First-principles data

Formula & Symmetry & Case & Theory & Net spin on the atom (in its Voronoi cell) [electrons] \\
\hline
diamond cubic Si & Fd-3m & Au–Se defect pair (Au$_{\mathrm{Si}}$–Se$_{\mathrm{Si}}$), charge +2, spin 1/2, about Cs symmetry, nucleus: Au with 3 Si at 2.41 to 2.43 Å and 1 Se at 2.71 Å, part of the defect, 2.41 Å from the atom with the most spin & PBEsol on HSE06 geometries & 0.140 \\